Calculated properties

In-Ga-O in the amorphous phase (In:Ga at. ratio 1:2), O atom (neighbours Ga at 1.77 Å (which has 4 O), In at 2.13 Å (4 O), In at 2.14 Å (6 O); 2.95 Å from the defect) at an O vacancy (charge 0; the missing O was bonded to 3 Ga; nearest metals Ga at 1.5 Å, In at 2.2 Å, Ga at 2.8 Å, Ga at 2.9 Å and Ga at 3.4 Å) by r²SCAN (remark: such values missed their lab check; a learned potential made the glass) → ¹⁷O quadrupolar coupling constant C_Q 4.40 MHz, quadrupole asymmetry parameter η 0.70
In-Zn-O in the amorphous phase (In:Zn at. ratio 1:2), O atom (bonded to 2 In and 2 Zn; 2.71 Å from the defect) at an O vacancy holding one H (charge -1; as H on metal; the missing O was bonded to 5 Zn; nearest metals Zn at 1.8 Å, Zn at 1.9 Å, Zn at 2.1 Å, Zn at 2.2 Å and Zn at 2.3 Å) by HSE06 on r2SCAN geometries (remark: such values missed their lab check; a learned potential made the glass; it may ionize in a larger cell; metals trap two of the electrons, and in HSE06 such forms are almost never as stable as charge +1) → ¹⁷O quadrupolar coupling constant C_Q 3.58 MHz
amorphous In-Ga-Zn oxide (In:Ga:Zn = 2:1:3), O atom (bonded to 2 In, 1 Ga and 1 Zn; 2.53 Å from the defect) at interstitial H (charge +1; as a hydroxyl; nearest metals In at 2.5 Å, In at 2.6 Å, Ga at 2.6 Å, Zn at 2.7 Å and In at 2.7 Å) by LAK on r2SCAN geometries (remark: such values missed their lab check; a learned potential made the glass) → ¹⁷O quadrupolar coupling constant C_Q 2.35 MHz
amorphous In-Ga-Zn-O (In:Ga:Zn = 1:3:2), O atom (bonded to 1 In, 1 Ga and 2 Zn; 2.77 Å from the defect) at an O vacancy holding one H (charge +1; as H on metal; the missing O was bonded to 3 Ga; nearest metals Ga at 1.8 Å, Ga at 1.8 Å, Ga at 3.3 Å, Ga at 3.4 Å and Ga at 3.4 Å) by LAK on r2SCAN geometries (remark: such values missed their lab check; a learned potential made the glass; the sign means little, as η is near 1) → ¹⁷O quadrupolar coupling constant C_Q -2.09 MHz
amorphous Ga-Zn oxide (Ga:Zn = 5:1), O atom (bonded to 2 Ga and 1 Zn; 2.66 Å from the defect) at an O vacancy holding one H (charge +1; as H on metal; the missing O was bonded to 3 Ga; nearest metals Ga at 1.9 Å, Ga at 2.0 Å, Ga at 2.3 Å, Ga at 3.4 Å and Ga at 3.4 Å) by HSE06 on r2SCAN geometries (remark: such values missed their lab check; a learned potential made the glass) → ¹⁷O quadrupolar coupling constant C_Q 5.94 MHz
amorphous In-Ga-Zn-O (In:Ga:Zn = 3:2:1), O atom (bonded to 3 In; 2.82 Å from the defect) at an O vacancy holding one H (charge -1; as H on metal; the missing O was bonded to 4 In; nearest metals In at 1.9 Å, In at 2.1 Å, In at 2.4 Å, In at 2.9 Å and Ga at 3.5 Å) by HSE06 on r2SCAN geometries (remark: such values missed their lab check; a learned potential made the glass; it may ionize in a larger cell; metals trap two of the electrons, and in HSE06 such forms are almost never as stable as charge +1) → ¹⁷O quadrupolar coupling constant C_Q 4.48 MHz
Ga-Zn-O in the amorphous phase (Ga:Zn at. ratio 1:1), O atom (bonded to 2 Ga and 2 Zn; 2.51 Å from the defect) at interstitial H (charge -1; as H on metal; nearest metals Ga at 1.6 Å, Zn at 2.2 Å, Ga at 2.5 Å, Zn at 2.9 Å and Zn at 3.0 Å) by LAK on r2SCAN geometries (remark: such values missed their lab check; a learned potential made the glass; usually not the lowest form at this charge) → ¹⁷O quadrupolar coupling constant C_Q -2.36 MHz
amorphous In-Zn oxide (In:Zn = 1:5), O atom (bonded to 4 Zn; 3.22 Å from the defect) at an O vacancy holding one H (charge +1; as H on metal; the missing O was bonded to 4 Zn; nearest metals Zn at 1.9 Å, Zn at 2.0 Å, Zn at 2.1 Å, Zn at 2.1 Å and Zn at 3.5 Å) by LAK on r2SCAN geometries (remark: such values missed their lab check; a learned potential made the glass) → ¹⁷O quadrupolar coupling constant C_Q 1.24 MHz
amorphous In-Ga-Zn-O (In:Ga:Zn = 1:3:6), O atom (bonded to 1 Ga and 2 Zn; 3.95 Å from the defect) at an O vacancy holding one H (charge +1; as H on metal; the missing O was bonded to 1 Ga and 3 Zn; nearest metals Ga at 1.7 Å, Zn at 2.0 Å, Zn at 2.1 Å, Zn at 2.6 Å and Zn at 3.4 Å) by LAK on r2SCAN geometries (remark: such values missed their lab check; a learned potential made the glass) → ¹⁷O quadrupolar coupling constant C_Q 5.03 MHz
amorphous Ga-Zn oxide (Ga:Zn = 2:1), O atom (bonded to 2 Ga and 1 Zn; 3.24 Å from the defect) at an O vacancy (charge 0; the missing O was bonded to 2 Ga and 1 Zn; nearest metals Ga at 1.4 Å, Ga at 1.5 Å, Zn at 2.1 Å, Zn at 3.1 Å and Ga at 3.1 Å) by r²SCAN (remark: such values missed their lab check; a learned potential made the glass) → ¹⁷O quadrupolar coupling constant C_Q 5.22 MHz, quadrupole asymmetry parameter η 0.78
In-Ga-O in the amorphous phase (In:Ga at. ratio 2:1), O atom (bonded to 3 In and 1 Ga; 2.55 Å from the defect) at an O vacancy (charge 0; the missing O was bonded to 3 In and 1 Ga; nearest metals In at 2.0 Å, In at 2.1 Å, In at 2.1 Å, Ga at 2.3 Å and Ga at 4.0 Å) by LAK on r2SCAN geometries (remark: such values missed their lab check; a learned potential made the glass; it may ionize in a larger cell) → ¹⁷O quadrupolar coupling constant C_Q 2.71 MHz
amorphous In-Ga oxide (In:Ga = 1:1), O atom (bonded to 3 Ga; 2.49 Å from the defect) at interstitial H (charge -1; as H on metal; nearest metals In at 1.8 Å, In at 2.2 Å, In at 2.5 Å, Ga at 3.0 Å and Ga at 3.2 Å) by HSE06 on r2SCAN geometries (remark: such values missed their lab check; a learned potential made the glass; usually not the lowest form at this charge) → ¹⁷O quadrupolar coupling constant C_Q 6.31 MHz
amorphous Ga2O3, O atom (bonded to 3 Ga; 2.59 Å from the defect) at interstitial H (charge +1; as a hydroxyl; nearest metals Ga at 2.5 Å, Ga at 2.5 Å, Ga at 2.7 Å, Ga at 2.9 Å and Ga at 3.1 Å) by LAK on r2SCAN geometries (remark: such values missed their lab check; a learned potential made the glass) → ¹⁷O quadrupolar coupling constant C_Q 4.94 MHz
amorphous In-Ga-Zn-O (In:Ga:Zn = 10:1:1), O atom (bonded to 4 In; 3.08 Å from the defect) at interstitial H (charge +1; as a hydroxyl; nearest metals In at 2.4 Å, In at 2.6 Å, In at 2.7 Å, In at 2.8 Å and In at 3.1 Å) by HSE06 on r2SCAN geometries (remark: such values missed their lab check; a learned potential made the glass; the sign means little, as η is near 1) → ¹⁷O quadrupolar coupling constant C_Q -2.62 MHz
amorphous In-Ga-Zn oxide (In:Ga:Zn = 1:1:2), O atom (bonded to 1 In, 1 Ga and 1 Zn at 1.85 to 2.10 Å) (the higher in coupling of 2 such), defect-free, quenched sample 7 by r²SCAN (remark: such values missed their lab check; a learned potential made the glass) → ¹⁷O quadrupolar coupling constant C_Q 5.39 MHz, quadrupole asymmetry parameter η 0.35
amorphous InGaZnO4, O atom (bonded to 2 Ga and 2 Zn; 3.30 Å from the defect) at an O vacancy (charge +2; the missing O was bonded to 1 In, 1 Ga and 2 Zn; nearest metals Zn at 2.2 Å, Zn at 2.4 Å, Ga at 2.5 Å, In at 2.6 Å and Ga at 3.5 Å) by r²SCAN (remark: such values missed their lab check; a learned potential made the glass) → ¹⁷O quadrupolar coupling constant C_Q -4.50 MHz, quadrupole asymmetry parameter η 0.80
In-Ga-O in the amorphous phase (In:Ga at. ratio 1:5), O atom (bonded to 1 In and 2 Ga; 2.68 Å from the defect) at interstitial H (charge -1; as H on metal; nearest metals Ga at 1.5 Å, In at 2.3 Å, Ga at 2.3 Å, Ga at 3.5 Å and Ga at 3.5 Å) by HSE06 on r2SCAN geometries (remark: such values missed their lab check; a learned potential made the glass; usually not the lowest form at this charge; includes a lasting rearrangement of the glass) → ¹⁷O quadrupolar coupling constant C_Q 4.75 MHz
amorphous In-Ga-Zn-O (In:Ga:Zn = 1:4:1), O atom (bonded to 2 In and 1 Ga; to 2 In, 1 Ga and 1 Zn without the defect; 2.51 Å from the defect) at an O vacancy (charge +2; the missing O was bonded to 1 In and 3 Ga; nearest metals Ga at 2.1 Å, Ga at 2.2 Å, Ga at 2.3 Å, In at 2.5 Å and Ga at 3.1 Å) by LAK on r2SCAN geometries (remark: such values missed their lab check; a learned potential made the glass; includes a lasting rearrangement of the glass) → ¹⁷O quadrupolar coupling constant C_Q 6.12 MHz
amorphous Ga-Zn oxide (Ga:Zn = 1:5), O atom (bonded to 1 Ga and 3 Zn at 1.84 to 2.07 Å), defect-free, quenched sample 4 by HSE06 on r2SCAN geometries (remark: such values missed their lab check; a learned potential made the glass) → ¹⁷O quadrupolar coupling constant C_Q 3.14 MHz
In-Zn-O in the amorphous phase (In:Zn at. ratio 5:1), O atom (bonded to 3 In and 1 Zn; 2.76 Å from the defect) at interstitial H (charge -1; as a hydroxyl; nearest metals In at 2.6 Å, In at 2.8 Å, In at 2.8 Å, In at 2.8 Å and In at 2.8 Å) by LAK on r2SCAN geometries (remark: such values missed their lab check; a learned potential made the glass; it may ionize in a larger cell; metals trap two of the electrons, and in HSE06 such forms are almost never as stable as charge +1; includes a lasting rearrangement of the glass) → ¹⁷O quadrupolar coupling constant C_Q -2.15 MHz
amorphous In-Ga-Zn-O (In:Ga:Zn = 5:1:6), O atom (bonded to 2 In and 1 Ga; 2.99 Å from the defect) at an O vacancy with one H 3.2 Å away (charge -1; as H on metal; the missing O was bonded to 1 In, 1 Ga and 1 Zn; the metals nearest to the vacant site are In at 1.7 Å, In at 2.0 Å, In at 2.3 Å, Zn at 2.3 Å and Zn at 3.7 Å) by HSE06 on r2SCAN geometries (remark: such values missed their lab check; a learned potential made the glass; the structure isn't a minimum in HSE06; metals trap two of the electrons, and in HSE06 such forms are almost never as stable as charge +1) → ¹⁷O quadrupolar coupling constant C_Q -4.48 MHz
amorphous In-Ga-Zn-O (In:Ga:Zn = 1:1:4), O atom (bonded to 1 In and 3 Zn; 3.46 Å from the defect) at interstitial H (charge +1; as a hydroxyl; nearest metals Zn at 2.3 Å, Ga at 2.6 Å, Ga at 2.7 Å, In at 2.9 Å and Zn at 2.9 Å) by HSE06 on r2SCAN geometries (remark: such values missed their lab check; a learned potential made the glass; the sign means little, as η is near 1) → ¹⁷O quadrupolar coupling constant C_Q 1.75 MHz
In-Zn-O in the amorphous phase (In:Zn at. ratio 2:1), O atom (bonded to 3 In and 1 Zn; 2.76 Å from the defect) at an O vacancy holding one H (charge -1; as H on metal; the missing O was bonded to 4 In; nearest metals In at 1.7 Å, In at 2.4 Å, In at 2.5 Å, In at 2.5 Å and Zn at 2.8 Å) by HSE06 on r2SCAN geometries (remark: such values missed their lab check; a learned potential made the glass; it may ionize in a larger cell; metals trap two of the electrons, and in HSE06 such forms are almost never as stable as charge +1; includes a lasting rearrangement of the glass) → ¹⁷O quadrupolar coupling constant C_Q -1.90 MHz
amorphous In-Ga-Zn oxide (In:Ga:Zn = 2:3:1), O atom (bonded to 1 In and 2 Ga; 2.86 Å from the defect) at interstitial H (charge -1; as a hydroxyl; nearest metals Zn at 2.4 Å, In at 2.5 Å, In at 2.5 Å, Ga at 2.7 Å and Ga at 2.7 Å) by LAK on r2SCAN geometries (remark: such values missed their lab check; a learned potential made the glass; metals trap two of the electrons, and in HSE06 such forms are almost never as stable as charge +1) → ¹⁷O quadrupolar coupling constant C_Q 5.03 MHz